Calculations on ClCsO6Ti in #149 (+2.4% biaxial strain in the (0001) plane) with r2SCAN+D3(BJ)-ATM yield a lowest q = 0 optical phonon frequency ν_opt (minus sign if imaginary) of 62.27 cm-1, an ε∞ (isotropic average) of 3.687 and a long-wavelength index of refraction (isotropic average) of 1.920.
With LDA, we obtain for Ge2W in #139 a mean atomic volume of 14.6 Å^3/atom.
Calculations on FeGeOsRh in #216 with MS-PBEl yield a ΔEf of -0.14 eV per atom.
With r²SCAN, we obtain for AsIn6P3Sb2 in #156 (-1.5% uniaxial strain along [1-100], other dimensions held) an energy difference ΔE with respect to the unstrained lattice of 1.865 meV per atom and a tension-positive uniaxial stress of -1.437 GPa.
Calculations on Nb2Ta3 in #12 with PBEsol+DMFT yield a maximum long-time d-shell magnetic moment in the paramagnetic phase of 0.128 μB, a largest instantaneous d-shell magnetic moment of 1.732 μB and a mass enhancement m*/m of 1.047.
With PET-OMAD-S (machine-learned potential), we obtain for Al2GaV3Zn6 in #12 (at 8 GPa) (remark: without LO-TO splitting) a highest phonon wavenumber at q = 0 (without LO–TO splitting) of 385 cm-1.
Calculations on AlGa2P2Sb in #44 with MACE-MPA-0 (machine-learned potential) (remark: without LO-TO splitting) yield a highest phonon wavenumber at q = 0 (without LO–TO splitting) of 404 cm-1.
Calculations on Ge2HfO8Zr in #8 with HSE yield a lowest q = 0 optical phonon frequency ν_opt (minus sign if imaginary) of 92.35 cm-1.
With MACE-MPA-0 (machine-learned potential), we obtain for Cd9Li in P4/mmm (on the lattice of Ag9Li) a lowest q = 0 optical phonon frequency ν_opt (minus sign if imaginary) of 26.11 cm-1.
With PET-OMat-S (machine-learned potential), we obtain for In2MgP2 in #194 a lowest q = 0 optical phonon frequency ν_opt (minus sign if imaginary) of 32.36 cm-1.
With SevenNet-0 (machine-learned potential), we obtain for Au3SnBi2 in I4/mmm a ΔEf of -0.03 eV per atom.
With MACE-MPA-0+D3(BJ) (machine-learned potential), we obtain for InY2AlN4 in I-4 a Voigt–Reuss–Hill shear modulus of 33.52 GPa, a modulus of elasticity (Hill average) of 92.34 GPa, a C11 of 157.1 GPa, a C12 of 112.6 GPa, a C13 of 114.6 GPa and a C33 of 135.8 GPa.
Calculations on Ca3Li2Sr in #99 (on the lattice of SrCa3Zn2) with r2SCAN+SOC yield a computed band gap of 0.00 eV.
With rVV10, we obtain for Br2HfSe2 in #2 a mean atomic volume of 28.0 Å^3/atom.
With GFN1-xTB (tight binding), we obtain for AsB4N3 in #156 (-1.2% biaxial strain in the (0001) plane) a N(E) within ~0.2 eV of EF of 0.066 states/eV per atom, an energy difference ΔE with respect to the unstrained lattice of 5.020 meV per atom and an average of the two in-plane principal stresses (tension taken as positive) of -7.855 GPa.
Calculations on SSe2Y2 in #12 (on the lattice of Sc2SSe2) with r²SCAN yield an average distance from each atom to its closest neighbor of 2.668 Å and a mean Y-site bond distance (CN = 6) of 2.713 Å.